* Ba2NiRuO6 in Fm-3m: r2SCAN+U average Bader charge of Ba 1.60 e, average Bader charge of Ni 1.40 e, average Bader charge of Ru 2.19 e, average Bader charge of O -1.13 e